DFT results

Within DD-r2SCAN, a germanium substitutional on gallium adjacent to an iron substitutional on gallium in β-Ga2O3 (most stable geometry for each charge state) (remark: the supercell may bias an open shell's anisotropy; not checked against measurements) is found to have a slope of the formation energy with tensile biaxial strain in the (001) plane (charge +1, Fermi level at the valence band top) of -13 meV/% and a slope of the formation energy with tensile strain under uniaxial stress along [100] (charge +1, Fermi level at the valence band top) of -9 meV/%.

Within DD-r2SCAN, Tc on Sn's site in rutile SnO2 (P42/mnm) (in its lowest form at each charge) (remark: the supercell may bias an open shell's anisotropy; not checked against measurements) is found to have a slope of the formation energy with tensile biaxial strain in the (001) plane (charge +1, Fermi level at the valence band top) of 89 meV/% and a slope of the formation energy with tensile strain under uniaxial stress along [100] (charge +1, Fermi level at the valence band top) of 18 meV/%.

A cobalt substitutional on aluminum in rhombohedral LaAlO3 (most stable geometry for each charge state) was studied in DD-r2SCAN (remark: rough, as the host's stress is far from linear; the supercell may bias an open shell's anisotropy; not checked against measurements), where its slope of the formation energy with tensile biaxial strain in the (001) plane (charge -1, Fermi level at the valence band top) equals -208 meV/% and its slope of the formation energy with tensile strain under uniaxial stress along [100] (charge -1, Fermi level at the valence band top) equals -49 meV/%.

Within DD-r2SCAN, a nitrogen substitutional on oxygen adjacent to a boron substitutional on silicon in alpha-quartz SiO2 (No. 154) (most stable geometry for each charge state) (remark: the spin is unsure; the supercell may bias an open shell's anisotropy; not checked against measurements) is found to have a slope of the formation energy with tensile biaxial strain in the (001) plane (charge 0) of 24 meV/%, a slope of the formation energy with tensile strain under uniaxial stress along [100] (charge 0, minimum over orientations) of -3 meV/% and a slope of the formation energy with tensile strain under uniaxial stress along [100] (charge 0, maximum over orientations) of 31 meV/%.

F on O's site next to Hf on Y's site in cubic Y2O3 (Ia-3) (in its lowest form at each charge) was studied in r²SCAN (remark: the supercell may bias an open shell's anisotropy; not checked against measurements), where its slope of the formation energy with tensile biaxial strain in the (001) plane (charge -1, Fermi level at the valence band top, minimum over orientations) equals -50 meV/%, its slope of the formation energy with tensile biaxial strain in the (001) plane (charge -1, Fermi level at the valence band top, maximum over orientations) equals -10 meV/%, its slope of the formation energy with tensile strain under uniaxial stress along [110] (charge -1, Fermi level at the valence band top, minimum over orientations) equals -44 meV/% and its slope of the formation energy with tensile strain under uniaxial stress along [110] (charge -1, Fermi level at the valence band top, maximum over orientations) equals 30 meV/%.

A nitrogen substitutional on oxygen adjacent to a nitrogen substitutional on oxygen in cuprite Cu2O (most stable geometry for each charge state) was studied in r²SCAN (remark: the spin is unsure; the supercell may bias an open shell's anisotropy; not checked against measurements), where its slope of the formation energy with tensile biaxial strain in the (001) plane (charge 0, minimum over orientations) equals -16 meV/%, its slope of the formation energy with tensile biaxial strain in the (001) plane (charge 0, maximum over orientations) equals 47 meV/%, its slope of the formation energy with tensile strain under uniaxial stress along [110] (charge 0, minimum over orientations) equals -11 meV/% and its slope of the formation energy with tensile strain under uniaxial stress along [110] (charge 0, maximum over orientations) equals 10 meV/%.

Within r²SCAN, an oxygen vacancy adjacent to a strontium substitutional on hafnium in HfZrO4 (No. 7) (ordered alloy, lowest-energy configuration for each charge state) (remark: the supercell may bias an open shell's anisotropy; not checked against measurements) is found to have a slope of the formation energy with tensile biaxial strain in the (001) plane (charge -1, Fermi level at the valence band top) of -143 meV/% and a slope of the formation energy with tensile strain under uniaxial stress along [100] (charge -1, Fermi level at the valence band top) of -34 meV/%.

Within HSE, a vanadium substitutional on aluminum in α-Al2O3 (most stable geometry for each charge state) (remark: the supercell may bias an open shell's anisotropy; not checked against measurements) is found to have a slope of the formation energy with tensile biaxial strain in the (001) plane (charge +1, Fermi level at the valence band top) of 11 meV/%, a slope of the formation energy with tensile strain under uniaxial stress along [100] (charge +1, Fermi level at the valence band top, minimum over orientations) of -11 meV/% and a slope of the formation energy with tensile strain under uniaxial stress along [100] (charge +1, Fermi level at the valence band top, maximum over orientations) of 22 meV/%.

A nitrogen substitutional on oxygen adjacent to a calcium substitutional on hafnium in monoclinic HfO2 (No. 14) (most stable geometry for each charge state) was studied in DD-r2SCAN (remark: the supercell may bias an open shell's anisotropy; not checked against measurements), where its slope of the formation energy with tensile biaxial strain in the (001) plane (charge +1, Fermi level at the valence band top) equals -176 meV/% and its slope of the formation energy with tensile strain under uniaxial stress along [100] (charge +1, Fermi level at the valence band top) equals -81 meV/%.

Mo on In's site next to N on O's site in bixbyite In2O3 (Ia-3) (in its lowest form at each charge) was studied in r²SCAN (remark: the supercell may bias an open shell's anisotropy; not checked against measurements), where its slope of the formation energy with tensile biaxial strain in the (001) plane (charge +1, Fermi level at the valence band top, minimum over orientations) equals 16 meV/%, its slope of the formation energy with tensile biaxial strain in the (001) plane (charge +1, Fermi level at the valence band top, maximum over orientations) equals 48 meV/%, its slope of the formation energy with tensile strain under uniaxial stress along [110] (charge +1, Fermi level at the valence band top, minimum over orientations) equals -4 meV/% and its slope of the formation energy with tensile strain under uniaxial stress along [110] (charge +1, Fermi level at the valence band top, maximum over orientations) equals 23 meV/%.

Within DD-r2SCAN, a rhenium substitutional on magnesium in rocksalt MgO (most stable geometry for each charge state) (remark: the supercell may bias an open shell's anisotropy; not checked against measurements) is found to have a slope of the formation energy with tensile biaxial strain in the (001) plane (charge 0, minimum over orientations) of -71 meV/%, a slope of the formation energy with tensile biaxial strain in the (001) plane (charge 0, maximum over orientations) of -38 meV/%, a slope of the formation energy with tensile strain under uniaxial stress along [110] (charge 0, minimum over orientations) of -33 meV/% and a slope of the formation energy with tensile strain under uniaxial stress along [110] (charge 0, maximum over orientations) of -18 meV/%.